First-principles data

GGA-PBE run on FeNiZnSn (P4mm) finished: ΔE_f = 0.09 eV/atom
PET-OMat-S (machine-learned potential) run on Ni4GeSi3 (Pm) finished: ΔE_f = -0.42 eV/atom
GGA-PBE run on Mg2SnGeO6 (R3) finished: ΔE_f = -2.07 eV/atom
GGA-PBE run on Ba₂Hf₃O₉Sr (Cmmm, no. 65) (remark: doubtful: it includes the strain energy of another functional's geometry) finished: ΔE_f = -3.42 eV/atom
GGA-PBEsol run on HfO₄V (P2₁/c, no. 14) finished: ΔE_f = -2.87 eV/atom
LDA run on CoIr₂PtSi₄ (Pm, no. 6) finished: ΔE_f = -0.72 eV/atom
GGA-PBEsol run on iron palladium (Pm3̄m, no. 221) (remark: not the ground state) finished: ΔE_f = 0.11 eV/atom
PET-OMAD-S (machine-learned potential) run on CaZn2PSb (Pmmm) finished: ΔE_f = -0.39 eV/atom